- SiGe (F-43m) at a substitutional Mn doping level of 7.3×10²⁰ cm⁻³ (Ge-site dopant fraction x = 3.12%), periodically doped ordered alloy, neutral dopants in the -43m-symmetric configuration, cell held at the pristine r2SCAN size and shape: DFT-r2SCAN (remark: not checked against measurements) average Mn nearest-neighbor distance 2.412 Å, deviation of the manganese position from the ideal site 0.00 Å, spin magnetic moment per dopant atom 3 Bohr magnetons, ⟨dNN⟩ of the replaced atom in the pure host 2.402 Å